Computed values

[r2SCAN meta-GGA] orthorhombic Ba6La2Al4O15 (space group Cmc21): total magnetic moment per atom = 0.00 μB per atom
[r2SCAN+rVV10] CsPt2Te3 (space group Pmmn), (100) surface: work function Φ = 5.26 eV
[r2SCAN+rVV10] BaCaTe2 (space group R-3m), neutral Te vacancy, Te-rich: E_f = 4.46 eV
[r2SCAN+rVV10] delafossite copper gallium oxide (space group R-3m): enthalpy of formation = -1.55 eV per atom
[r2SCAN meta-GGA] cubic MgTaCoZn (space group F-43m): atomic volume = 14.1 Å3/atom
[r2SCAN+rVV10] orthorhombic tin monosulfide (space group Pnma), (001) facet: E_surf = 0.32 J/m^2
[r2SCAN+rVV10] orthorhombic Sr3SnS (space group Pnma): crystal density = 3.92 g/cm^3, energy above the lowest-energy combination of other phases = 54 meV per atom, E_coh per atom = 3.88 eV per atom
[r2SCAN+rVV10] SrPtTe (space group P213): total magnetic moment per atom = 0.00 μB per atom
[r2SCAN meta-GGA] KNa2AuO2 (space group C2/c): total magnetic moment per atom = 0.00 μB per atom
[r2SCAN+rVV10] monoclinic Be2InAsTe2 (space group Cc): incompressibility = 59 GPa
[r2SCAN meta-GGA] trigonal ThCu2As2 (space group P-3m1): crystal density = 8.54 g/cm^3, energy above the lowest-energy combination of other phases = 18 meV per atom, E_coh per atom = 4.64 eV per atom
[r2SCAN meta-GGA] Hf2Ta4Rh5Ir2Sb7 (space group P1), (1-32) surface (remark: may be polar): E_surf = 1.79 J/m^2